## Ru [#225], (110) face, film thickness 5.3 Å
DFT-PBEsol results
mean nearest-neighbour (NN) spacing: 2.552 angstrom
height difference between the highest and lowest nuclei in the film: 3.665 angstrom
smallest interatomic separation: 2.552 angstrom

## Ga₂AlPAs₂ [#44], (010) face, film thickness 6.0 Å
HSE06@PBE results
electron affinity (EA): 4.72 eV

## ordered ZnS₀.₅Se₀.₅ [#156], Ga dopant on a Zn site (Ga_{Zn}) (next to 3 S and 1 Se), sublattice concentration 1/18
PBE+D3(BJ) results
remark: doubtful
cell spin magnetic moment: 0.316 μ_B
largest local magnetic moment (spin contribution): 0.140 μ_B

## tetragonal SrTiO₃
DFT (LDA) results
formation energy from the elements: -3.58 eV atom⁻¹
measured: SrTiO3 (Pm-3m): formation enthalpy -400.9 kcal/mol (298 K)

## ordered CaSe₀.₅Te₀.₅ [#160], Br dopant on a Se site (Br_{Se}), 25% Br substitution
DFT-r2SCAN results
remark: doubtful
lattice constant a: 4.848 angstrom
lattice parameter c: 23.70 angstrom
average of the 4 shortest interatomic distances from the doping site: 3.093 angstrom
relative change in volume per atom: 1.264 %

## B2NP [P3m1], (11-20) surface, 10.1 Å film
DFT-HSE06 results
ionisation energy: 4.93 eV

## alpha-Pt₂Si, neutral Si vacancy (V_{Si}), 24-atom host supercell
DFT-PBE results
density of states within about 0.4 eV of the Fermi energy: 0.313 states/eV per atom

## ordered TiGe₀.₅Si₁.₅ [#13], (001) face, film thickness 4.3 Å
DFT-PBEsol results
surface energy γ: 1.90 J m⁻²

## ordered In₀.₅Al₀.₅Sb [#156], neutral In vacancy (V_{In}) (site 1 of 3), supercell size: 36 atoms, reference: pure elements
DFT-PBE results
remark: doubtful: it includes the strain energy of another functional's geometry
E_form: 1.28 eV

## InAl₂GaO₆ [#8]
SevenNet-0 (machine-learned potential) results
K_0: 147 GPa

## In5GaSe4S2 [Cm], sheet, 1 layer
PET-OMat-S+D3(BJ) (machine-learned potential) results
cleavage energy E_cl: 0.30 J m⁻²

## CuTiGe [Cmcm], (100) surface, 5.6 Å film
DFT-PBE results
surface energy γ: 1.61 J m⁻²